Calculated properties

formula, space group, case, measured, theory, remark, result
Pd3 V1, Pm-3m, "Bi_Pd, 1/24 substitution", -, PBEsol, -, density of states within about 0.4 eV of the Fermi energy 1.012 states/eV per atom; spin polarization near E_F 80.15 %; M_tot per cell 13.71 Bohr magnetons; maximum spin magnetic moment on a single atom 1.680 Bohr magnetons
Si1 Ta2, I4/mcm, "Pd_Si, 1/8 substitution", -, PBEsol+DMFT, -, largest long-lived d-shell local moment in the paramagnetic state 0.015 Bohr magnetons; largest instantaneous d-shell moment m_inst 0.910 Bohr magnetons
Cu1 Pd2 Sc3, P-3m1, "Hf_Sc (next to 1 Cu and 7 Pd), 1/18 substitution", -, r²SCAN+SOC, -, density of states within about 0.4 eV of the Fermi energy 0.675 states/eV per atom
Al3 Mg2 Rh1, R-3m, -, -, BEEF-vdW, -, heat of formation -0.42 eV per atom
Al1 Pt5, P-62m, "V_Pt (q = 0) (next to 2 Al and 10 Pt), 36-atom supercell, Al-rich conditions", -, PBEsol, -, E_form 0.92 eV
Hg4Se3Te, Pmn21, "neutral Hg vacancy (site 1 of 3), 32-atom cell", -, AM05, "doubtful: the moment doesn't fit the electron count, so bands are partly filled on this k-mesh", M_tot per cell 1.121 Bohr magnetons; maximum spin magnetic moment on a single atom 0.053 Bohr magnetons
Zr4C2NO, R-3m, "neutral N vacancy, 32-atom cell, from the pure elements", -, HSE06, doubtful: it includes the strain energy of another functional's geometry, E_form 2.91 eV
In1 Sc1 Sr1(1 0 0) surface, P4/nmm, 12.3 Å slab, -, rMS-RPBEl, doubtful: the gap is so narrow that the bands may be crossed or inverted, calculated minimum direct energy gap 0.178 eV
Cd4 Hg2 Se3 Te3, P3m1, "Te_Se (q = 0) (site 1 of 3), 36-atom cell, chemical potentials of the pure elements", -, r²SCAN+D3(BJ), -, E_form 0.30 eV
Ag2 Au1 In1, I4/mmm, -, -, r²SCAN+SOC, -, density of states within about 0.4 eV of the Fermi energy 0.286 states/eV per atom
Cr2 Hf1, Fd-3m, -, -, HSE06, -, density of states within about 0.4 eV of the Fermi energy 0.460 states/eV per atom
Rh1 S2 Te1(11-20) surface, R-3m, 8.8 Å slab, -, PBEsol, -, specific surface energy 0.71 J/m²
Th3P4-type Zr3N4, -, "Mg_Zr, 1/12 substitution", -, PBEsol, doubtful, substitution energy 4.40 eV
Sc3 Y1 Zn8, P3m1, -, -, r2SCAN, -, density of states within about 0.4 eV of the Fermi energy 0.723 states/eV per atom
tetragonal Cu3AsS4, -, "Sn_As, 1/4 substitution", -, r²SCAN+rVV10, -, substitution energy -1.16 eV
ordered PbS0.5Se0.5(1 0 1) surface, I4_1/amd, 10.7 Å slab, -, PBEsol, -, specific surface energy 0.32 J/m²
orthorhombic Sb2S3, -, "Zn_Sb (5-fold site), 1/16 substitution", -, r²SCAN+D3(BJ), -, substitution energy 0.40 eV
Ag2 Ba1 Ge1 S4(0 0 1) surface, I222, 15.9 Å slab, "bulk Ag2 Ba1 Ge1 S4 (tetragonal, I-42m): band gap = 2.12 eV", HSE12, -, calculated band gap E_g 2.44 eV
CuGa3P2Te2, P-4m2, -, -, HSE06, -, volume 23.7 Å³ per atom
Ru1 Ta2, Fmmm, -, -, MACE-MPA-0 (machine-learned potential), -, C44 97.32 GPa; ν (Hill average) 0.369; polycrystalline longitudinal sound velocity 4.954 km s⁻¹; polycrystalline shear wave velocity 2.254 km s⁻¹; Θ_D (elastic) 296.6 K
ordered K0.2Na0.8I(1 0 0) surface, Immm, 6.9 Å slab, -, r2SCAN, -, specific surface energy 0.25 J/m²
Si, P21/m, "(010) surface, 3.8 Å film, hydrogen-capped", -, PBEsol, -, E_vac − E_CBM 2.72 eV
monoclinic ZrO2, P2_1/c, "Lu_Zr, 25% Lu doping", -, SCAN+rVV10, -, M_tot per cell 1 Bohr magnetons; maximum spin magnetic moment on a single atom 0.278 Bohr magnetons
As2 Au1 Cs3 K2, R-3m, "Au_As (q = 0), 32-atom cell, chemical potentials of the pure elements", -, PET-MAD-S 1.6 (machine-learned potential), -, E_form 1.83 eV
Ag1 Cu4 Ni8 Sn3, Pmmm, -, -, PBEsol, -, density of states within about 0.4 eV of the Fermi energy 0.476 states/eV per atom
KCl2, C2/m, "(001) surface, 8.8 Å film", -, HSE06, -, calculated band gap E_g 4.15 eV
Yb2Ni4AsP3, Amm2, -, -, PBEsol, doubtful: it relaxed to a cell whose proportions differ from the given one's by over 8%, heat of formation -0.97 eV per atom
Br6 Ir1 Li2, R-3, -, -, optPBE-vdW, -, density of states within about 0.4 eV of the Fermi energy 0.705 states/eV per atom
Ge4 In1 La2 Pt3, P-4m2, "La_Pt (q = 0) (4-fold site), 30-atom host supercell", -, optB88-vdW, -, density of states within about 0.4 eV of the Fermi energy 0.400 states/eV per atom
Zr3RuLi2, P4/mmm, -, -, r2SCAN, -, lattice parameter a 3.297 Å; c lattice constant 10.09 Å; crystal density 5.886 g/cc; avg. NN distance r_NN 2.858 Å; mean bond length at the Li site for 8-fold coordination 2.899 Å
Ag3Cu, P4/nmm, "Cd substituting for Ag (site 3 of 3), 1 in 24", -, HSE06, -, density of states within about 0.4 eV of the Fermi energy 0.254 states/eV per atom
Br1 H1 S1 Zr1, R3m, -, -, PET-OMat-S+D3(BJ) (machine-learned potential), -, volume 17.5 Å³ per atom